Cs4AcY3Te8 (C2/m) was studied in DFT-r2SCAN, where its mean distance from Ac to its 6 nearest neighbours equals 3.309 Å and its mean distance from Y to its 6 nearest neighbours equals 3.142 Å.